r2SCAN ΔSCF on r2SCAN+rVV10 geometries run on β-Si3N4 (0001) facet functionalized with NH2 at 6.0/nm² and NH at 6.0/nm², C atom (in C12H29N3Ta; bonded to N and 3 C) of the adsorbed product of the step N-H* + Ta(NtBu)(NEt2)3 → N-Ta(NtBu)(NEt2)2* + HNEt2, areal coverage of 0.67 per square nanometer (remark: its lab check passed, but had no case like this; the product may have lower forms) finished: core-level C 1s binding energy (from the vacuum level of the adsorbate-free surface, calibrated to one measured line) = 290.12 eV
r²SCAN run on amorphous In-Ga-Zn-O (In:Ga:Zn = 1:3:6), O atom (bonded to 1 In, 1 Ga and 1 Zn; 3.52 Å from the defect) at interstitial H (charge -1; as H on metal; nearest metals Zn at 1.7 Å, Ga at 1.9 Å, Ga at 2.8 Å, In at 2.8 Å and Zn at 2.9 Å) (remark: such values missed their lab check; a learned potential made the glass; usually not the lowest form at this charge) finished: quadrupole coupling C_Q of ¹⁷O = 4.58 MHz, field-gradient asymmetry η = 0.14
DD-PBE0 on HSE06 geometries run on monoclinic Ga2O3, gallium-site beryllium next to gallium-site beryllium, charge -1, spin 1/2, on the Ga site with 4 O at a mean 1.84 Å and the Ga site with 4 O at a mean 1.84 Å, about Cs symmetry, nucleus: Ga with 6 O at 1.92 to 2.21 Å, 4.41 Å from the atom with the most spin, mean of 2 alike finished: quadrupole coupling eQVzz/h of ⁶⁹Ga = 11.9 MHz, net spin on the atom (in its Voronoi cell) = 0.000 electrons
r2SCAN+rVV10 run on Hf(NEtMe)4 adsorbed on a free monolayer of WS2, molecular adsorption, coverage 0.72 nm⁻² finished: shortest nonbonded distance from adsorbate Hf to surface S = 4.00 Å, largest change in Hf-N bond length on adsorption = 0.018 Å, largest change in C-N bond length on adsorption = 0.012 Å
r²SCAN run on amorphous In-Ga-Zn-O (In:Ga:Zn = 1:4:1), Ga atom (bonded to 5 O; 3.52 Å from the defect) at an O vacancy (charge 0; the missing O was bonded to 1 In, 2 Ga and 1 Zn; nearest metals Ga at 1.5 Å, Zn at 1.8 Å, In at 2.3 Å, Ga at 2.8 Å and Zn at 3.1 Å) (remark: not checked against measurements; a learned potential made the glass; with the core hole its sign may differ) finished: initial-state Ga 1s binding-energy shift (relative to its element's mean in the defect-free film) = -0.16 eV, initial-state Ga 1s binding-energy shift (relative to the same atom without the defect) = -0.10 eV
LAK on r2SCAN geometries run on amorphous In-Ga-Zn-O (In:Ga:Zn = 1:3:2), Zn atom (bonded to 5 O at 1.93 to 2.23 Å), defect-free, melt-quenched sample 6 (remark: such values missed their lab check; a learned potential made the glass) finished: quadrupole coupling C_Q of ⁶⁷Zn = -22.4 MHz
RPBE run on H grain-boundary diffusion in the (10-13)[1-210] symmetric tilt GB of HCP Ru (remark: the same calculation in r2SCAN missed its lab check) finished: activation energy including any defect formation (along [1-210]) = 0.37 eV, activation energy including any defect formation (along [30-3-2]) = 0.85 eV, activation energy in the easiest direction minus the bulk's = -0.13 eV, activation energy in the easiest direction minus the bulk's, plus the segregation energy = -0.35 eV
HSE run on cubic GaP, phosphorus-site oxygen next to gallium-site magnesium, charge -1, spin 1/2, about Cs symmetry, nucleus: Ga with 3 P at 2.36 to 2.38 Å, with the most spin finished: net spin on the atom (in its Voronoi cell) = 0.419 electrons, net s spin on the atom (in its PAW sphere) = 0.123 electrons, net p spin on the atom (in its PAW sphere) = 0.214 electrons, net d spin on the atom (in its PAW sphere) = -0.002 electrons
PBEsol on HSE06 geometries run on 4H-CSi (P6_3mc, No. 186), silicon-site titanium next to a silicon-on-carbon antisite defect, 4H polytype, charge +3, spin 1/2, on the quasi-cubic site of C and the quasi-cubic site of Si, about Cs symmetry, nucleus: Si with 4 C at 1.88 to 1.91 Å, 5.08 Å from the atom with the most spin, mean of 2 alike (remark: the ground state is unsure; the isotropic part lacks core polarization) finished: isotropic ²⁹Si hyperfine coupling a = -13.0 MHz, axial ²⁹Si hyperfine coupling b (A∥ = a + 2b) = -2.32 MHz
r2SCAN ΔSCF on r2SCAN+rVV10 geometries run on clean MgO(100), Hf atom (in a molecule with no bond to the surface; bonded to 3 N and 5 C) of intact adsorbed HfCp(NMe2)3, areal coverage of 0.71 per square nanometer (remark: its lab check passed, but had no case like this; its calibration, in a metal, may not carry over; less sure for a transition metal in a compound) finished: core-level Hf 4f7/2 binding energy (from the vacuum level of the adsorbate-free surface, calibrated to one measured line) = 20.88 eV
PBEsol ΔSCF on r2SCAN+rVV10 geometries run on dried a-SiO2 slab with a free OH coverage of 1.4 nm⁻² and strained Si exposed at the surface, C atom (bonded to 2 H and 2 C; one of 2 alike) of intact adsorbed BuNH2, areal coverage of 0.69 per square nanometer (remark: not checked against measurements; one small patch, and a learned potential made the glass; the surface is metastable, as it has a lower form) finished: core-level C 1s binding-energy shift (relative to C bonded to 2 H and 2 C in gaseous BuNH2, a mean over 2 such atoms) = 0.30 eV
harmonic transition-state theory on optB88-vdW//rev-vdW-DF2 run on elementary step MoI4* + Zn* ⟶ MoI3* + ZnI* on Zn-precovered Mo(110) at 14.3 Zn per nm², slab area 1.12 × 10⁻¹⁴ cm² per cell (remark: the same calculation in rev-vdW-DF2 missed its lab check on clean surfaces' barriers; the path's real top is probably higher; only an estimate, as no saddle converged; may be too fast, as any rise to the separated fragments isn't counted) finished: log10 of the forward rate constant in s⁻¹ (200 °C, per site at unit coverages) = 9.1, log10 of the forward rate constant in s⁻¹ (300 °C, per site at unit coverages) = 9.7, log10 of the forward rate constant in s⁻¹ (400 °C, per site at unit coverages) = 10.1
RPBE on rescaled r2SCAN geometries run on tantalum carbide (TaC) (Fm-3m, No. 225), bound I–vacancy pair, with the vacancy on the Ta site,, I adjacent to 6 C, relative to the defect-free crystal and gas-phase I2, pure Ta as reservoir for the removed Ta (remark: not checked against measurements) finished: solution energy (without zero-point energy) = 10.04 eV, solution energy (with zero-point energy from r2SCAN) = 10.07 eV
rev-vdW-DF2 run on single Ni_Sc defect 2.6 Å beneath the Sc-terminated ScSi(010) surface, cell axes ordered c < a < b, Ni displaced from the lattice site after relaxation finished: height of Ni above the clean surface's top atoms = -3.03 Å, displacement of Ni from the lattice site = 0.83 Å, distance from Ni to the nearest Si = 2.35 Å, distance from Ni to the nearest Sc = 2.87 Å, Bader charge of Ni = -0.42 e, largest displacement of a host atom = 0.17 Å
RPBE on rescaled r2SCAN geometries run on NbSi2 (P6222), free-standing 1.32 nm thick (0001) film, 6 atomic layers, 300 K, current along [11-20] (remark: not checked against measurements) finished: ballistic conductance per width = 7.64 G₀/nm, ballistic conductance per cross-sectional area = 0.446 ×10¹⁵ S/m², ratio to the bulk's ballistic conductance per area = 1.26, ratio to the bulk's conductivity (at the same constant relaxation time) = 0.886
optB88-vdW//rev-vdW-DF2 run on the reaction HCOOH* → CHOH* + O* on Ir(211) precovered with 1.6 (Cp) per nm², 1.82 nm² cell (remark: the same calculation in rev-vdW-DF2 missed its lab check on clean surfaces' barriers) finished: activation barrier from the adsorbed reactant = 0.59 eV, reverse activation barrier from the separately adsorbed products = 1.22 eV
DFT-LDA run on bilayer of GaSe-type GaInS2 (S-Ga-In-S from the bottom) on HfSe2 sliding from AbC AbbA to AbC BccB stacking, site letters run upward, cations lowercase and anions uppercase, layers constrained to equal in-plane lattice constants (remark: not checked against measurements) finished: lattice constant = 3.667 Å, change in the electrostatic potential step (vacuum above minus below) = -37.3 mV, switchable 2D polarization (half the magnitude of the change in the vertical dipole per area) = 0.165 pC/m, sliding barrier (out of AbC AbbA stacking) = 32.98 meV per unit cell, sliding barrier per area (out of AbC AbbA stacking) = 2.832 meV/Å², sliding barrier (out of AbC BccB stacking) = 5.00 meV per unit cell
RPBE on r2SCAN geometries run on substitutional Ga on the Ta site in amorphous Ir45Ta55, mean value over the sites sampled (remark: the same calculation in r2SCAN missed its lab check; a learned potential made the glass; some hops end in hardly any well; only 2 sites gave a value; sites were chosen for an easy hop of the host's atom) finished: activation energy of the vacancy hop relative to Ta's own (barrier difference less binding) = -0.20 eV
RPBE//r2SCAN+rVV10 run on (111) crystal plane of beta-phase PbF2, as a surface, reaction Pb* + 2 F* + 2 Al(CH3)3(g) → Pb vacancy + Pb(CH3)2(g) + 2 AlF(CH3)2(g) at a top Pb atom (originally bonded to 7 F), periodic surface cell, 1.35 nm² in area (remark: r2SCAN+rVV10 missed its lab check on which materials etch; may include a rearrangement of the surface; the vacancy's form may be peculiar to r2SCAN+rVV10) finished: overall reaction energy per atom removed = 1.90 eV
rev-vdW-DF2 on r2SCAN+rVV10 geometries run on amorphous SiOCN with 11% H (modelled as Si40O40N18C10H14), reaction Si-C + HBr → Si-Br + H-C of one molecule with one Si-C bond, at one 1.84 Å bond picked as typical, with the attacked Si bonded to 1 O and 3 C, and the leaving C to 2 H and 2 Si at angles of 105°, 109° and 114° to the bond (remark: barely checked against measurements; the glass is a bond-switching model; probably about 0.2 eV too low, to judge by coupled cluster on molecules; the highest of 2 saddles; a higher saddle may lie on the way) finished: transition-state energy (relative to the free gas and the empty glass) = 2.40 eV, activation barrier (from the molecule's lowest state beside the bond) = 3.00 eV
HSE06 on r2SCAN geometries run on amorphous Ga-Zn-O with Ga:Zn = 1:1, O atom (bonded to 1 Ga and 2 Zn; 3.71 Å from the defect) at interstitial H (charge +1; as a hydroxyl; nearest metals Zn at 2.3 Å, Zn at 2.3 Å, Ga at 2.4 Å, Zn at 2.5 Å and Ga at 3.0 Å) (remark: such values missed their lab check; a learned potential made the glass) finished: quadrupole coupling C_Q of ¹⁷O = -3.85 MHz
rev-vdW-DF2 run on dissociation step SiICH3(a) → CH3(a) + SiI(a) on the Si-terminated C49-TiSi2(021) slab (bulk cell with a < c < b) (remark: this method missed its lab check) finished: activation barrier from the adsorbed reactant = 1.24 eV
RPBE//rev-vdW-DF2 run on reaction H2O* + O* → 2 OH* on Ni/Si-terminated NiSi(111) precovered with 13.0 O per nm², slab area 1.16 × 10⁻¹⁴ cm² per cell (remark: the surface itself rearranges; the layer rearranges into a lower form than its reference; an adsorbed state may be short-lived; the layer has a lower arrangement that the search missed; may include a further rebuilding of the surface; the products may have a lower form, or attract; the top lies below the separated reactants or products) finished: reverse activation barrier from the separately adsorbed products = -0.63 eV
PBEsol at r2SCAN's lattice run on hexagonal GaN, interstitial nitrogen next to gallium-site boron, charge +3, Cs symmetry, local vibrational mode: the highest of 13, shared by the defect's N and B finished: harmonic wavenumber = 1303 cm-1